## MgY2GeN4 in I-42m, no. 121
PET-OMat-S (machine-learned potential) results
elastic constant C44: 47.33 GPa
Poisson's ratio (Hill average): 0.349
longitudinal speed of sound in a polycrystal: 6.003 km/s
transverse speed of sound in a polycrystal: 2.891 km/s
elastic Debye temperature: 390.0 K

## CdLaZnIn2 in I4mm, no. 107
SevenNet-0 (machine-learned potential) results
elastic constant C44: 12.82 GPa
Poisson's ratio (Hill average): 0.392
longitudinal speed of sound in a polycrystal: 3.167 km/s
transverse speed of sound in a polycrystal: 1.337 km/s
elastic Debye temperature: 154.4 K

## Ir2CuAl4 in R-3m, no. 166
PET-OMAD-S (machine-learned potential) results
elastic constant C44: 34.39 GPa
Poisson's ratio (Hill average): 0.351
longitudinal speed of sound in a polycrystal: 4.999 km/s
transverse speed of sound in a polycrystal: 2.394 km/s
elastic Debye temperature: 328.3 K

## B4NP2As in R3m, no. 160
GFN1-xTB (tight binding) results
elastic constant C44: 123.4 GPa
Poisson's ratio (Hill average): 0.240
Vickers hardness (empirical estimate): 17.93 GPa
longitudinal speed of sound in a polycrystal: 9.647 km/s
transverse speed of sound in a polycrystal: 5.642 km/s
elastic Debye temperature: 842.6 K